- α-Zn2SiO4: a fit to the RPA's screening (on r2SCAN's bands) inverse screening length 1.36 Å⁻¹